DFT-PBEsol predicts that the [11̄1] step on the (110) surface of WSi₂ (C11b structure, unreconstructed, one layer high, from the vicinal (4 3 -1) surface with terraces 13.7 Å wide, third lowest-energy edge termination in PBEsol at midway chemical potentials, whose least coordinated atom is W with 5 neighbours, with 1 fewer Si atom per period than the crystal and its terraces would have, mean over the W atoms with 8 neighbours within 3.13 Å) has an outward displacement from the bulk position normal to the vicinal surface of -0.10 Å, an average bond length change relative to bulk of -0.7 % and a centre of the occupied d band (εd − EF) of -2.36 eV.
DFT-PBEsol predicts that the close-packed ledge of type A, with a fourfold microfacet, on (111)-oriented surfaces of cubic Co (space group Fm3̄m, #225) (unreconstructed, one layer high, from the vicinal (557) surface with terraces 12.0 Å wide, for the Co atom with 7 neighbours within 2.94 Å) has an outward displacement from the bulk position normal to the vicinal surface of -0.11 Å, an average bond length change relative to bulk of -1.9 %, a centre of the occupied d band (εd − EF) of -2.03 eV and a magnetic moment on the atom of 1.82 μ_B.
DFT-PBEsol predicts that a kink in the A-type step on the (111) surface of cubic Al (space group Fm3̄m, #225) (unreconstructed, from the vicinal (659) surface with kinks 9.9 Å apart and terraces 9.4 Å wide, mean over the Al atoms with 10 neighbours within 3.41 Å) has an outward displacement from the bulk position normal to the vicinal surface of 0.15 Å and an average bond length change relative to bulk of 0.9 %.